Simulation summary

crystal, space group, system, method, remark, result
alpha-quartz germanium(IV) oxide, "P3121, No. 152", complex of Al substituting for Ge and P substituting for Ge, DFT-HSE06, shallow levels aren't counted, highest stable charge 1 e; lowest stable charge 0 e
m-hafnium(IV) oxide, -, complex of Ba substituting for Hf and C substituting for O, DFT-HSE06, the host may rearrange around Ba_Hf–C_O(+6); Ba_Hf–C_O(+6) may not be converged; shallow levels aren't counted, highest stable charge 6 e
beta-gallium sesquioxide, -, complex of an O-site vacancy and an O-site vacancy, DFT-HSE06, v_O–v_O(+4) is lower with its parts further apart; shallow levels aren't counted, highest stable charge 4 e
diamond (carbon), -, complex of a substitutional P atom and a substitutional P atom, DFT-HSE06, shallow levels aren't counted, highest stable charge 2 e
zircon (ZrSiO4), -, complex of La substituting for Zr and La substituting for Zr, DFT-HSE06, the host may rearrange around La_Zr–La_Zr(+2); shallow levels aren't counted, highest stable charge 2 e
rhombohedral lanthanum aluminium oxide, -, complex of Ca substituting for La and a H interstitial, DFT-HSE06, shallow levels aren't counted, highest stable charge 1 e; lowest stable charge -2 e